With r2SCAN, we obtain for monoclinic ordered Ga0.75Al0.25N [Pm] an EPC constant λ at a p-type doping level of 0.1 holes/atom (r2SCAN) of 0.21, a r2SCAN logarithmically averaged phonon energy ħω_log at a doping of 0.1 holes per atom of 34.3 meV, an anisotropic Tc at a doping of 0.1 holes per atom (r2SCAN) of 0.0 K and a superconducting Tc at 0.1 holes/atom (r2SCAN) of 0.0 K.
With r2SCAN, we obtain for chalcopyrite magnesium germanium diarsenide an EPC constant λ at a p-type doping level of 0.1 holes/atom (r2SCAN) of 0.76, a r2SCAN logarithmically averaged phonon energy ħω_log at a doping of 0.1 holes per atom of 11.3 meV, an anisotropic Tc at a doping of 0.1 holes per atom (r2SCAN) of 5.6 K and a superconducting Tc at 0.1 holes/atom (r2SCAN) of 5.0 K.
Calculations on Ag2GaBSe4 [I-4] with r2SCAN yield an EPC constant λ at a p-type doping level of 0.1 holes/atom (r2SCAN) of 0.34, a r2SCAN logarithmically averaged phonon energy ħω_log at a doping of 0.1 holes per atom of 11.3 meV, an anisotropic Tc at a doping of 0.1 holes per atom (r2SCAN) of 0.2 K and a superconducting Tc at 0.1 holes/atom (r2SCAN) of 0.2 K.
With r2SCAN, we obtain for half-Heusler yttrium platinum antimonide an EPC constant λ at a p-type doping level of 0.1 holes/atom (r2SCAN) of 0.20, a r2SCAN logarithmically averaged phonon energy ħω_log at a doping of 0.1 holes per atom of 14.1 meV, an anisotropic Tc at a doping of 0.1 holes per atom (r2SCAN) of 0.0 K and a superconducting Tc at 0.1 holes/atom (r2SCAN) of 0.0 K.
Calculations on HfSe2S [P21/m] with r2SCAN yield an EPC constant λ at a p-type doping level of 0.1 holes/atom (r2SCAN) of 2.35, a r2SCAN logarithmically averaged phonon energy ħω_log at a doping of 0.1 holes per atom of 3.1 meV, an anisotropic Tc at a doping of 0.1 holes per atom (r2SCAN) of 8.5 K and a superconducting Tc at 0.1 holes/atom (r2SCAN) of 8.3 K.
Calculations on chalcopyrite copper gallium ditelluride [I-42d] with r2SCAN yield an EPC constant λ at a p-type doping level of 0.1 holes/atom (r2SCAN) of 0.19, a r2SCAN logarithmically averaged phonon energy ħω_log at a doping of 0.1 holes per atom of 10.1 meV, an anisotropic Tc at a doping of 0.1 holes per atom (r2SCAN) of 0.0 K and a superconducting Tc at 0.1 holes/atom (r2SCAN) of 0.0 K.
Calculations on rhombohedral CdInSbTe [R3m] with r2SCAN yield an EPC constant λ at a p-type doping level of 0.1 holes/atom (r2SCAN) of 0.36, a r2SCAN logarithmically averaged phonon energy ħω_log at a doping of 0.1 holes per atom of 6.3 meV, an anisotropic Tc at a doping of 0.1 holes per atom (r2SCAN) of 0.1 K and a superconducting Tc at 0.1 holes/atom (r2SCAN) of 0.1 K.
With r2SCAN, we obtain for monoclinic Ag2HgGeTe3S [Cm] an EPC constant λ at a p-type doping level of 0.1 holes/atom (r2SCAN) of 0.52, a r2SCAN logarithmically averaged phonon energy ħω_log at a doping of 0.1 holes per atom of 4.1 meV, an anisotropic Tc at a doping of 0.1 holes per atom (r2SCAN) of 0.6 K and a superconducting Tc at 0.1 holes/atom (r2SCAN) of 0.5 K.